With DD-PBE0 on HSE06 geometries, we obtain for B on Si's site next to Mg on Si's site in 4H-SiC (space group P63mc) (4H polytype, charge +1, spin 1, on the quasi-cubic site of Si and the quasi-cubic site of Si, about C1 symmetry, nucleus: Si with 4 C at 1.85 to 1.88 Å, 1.85 Å from the atom with the most spin) a net spin on the atom (in its Voronoi cell) of 0.000 electrons.